First-principles data

crystal & space group & system & theory & result \\
\hline
Ti8Co & I4/mmm & at 12 GPa & LDA & density of states within about 0.2 eV of the Fermi level 1.565 states/eV per atom \\
Hg3Mg5S7Se & P3m1 & +1% biaxial strain in the (0001) plane & rSCAN & calculated smallest direct gap 0.948 eV \\